{"formula": "magnesium palladium silicide Mg8PdSi2", "sg": "C2/m", "xc": "r2SCAN", "worst-axis ρ_0λ [×10⁻¹⁶ Ω m²]": 34.6}
{"formula": "lanthanum platinum germanide La5Pt2Ge5", "sg": "C2/m", "xc": "r2SCAN", "elastic stiffness C46 [GPa]": -3.0}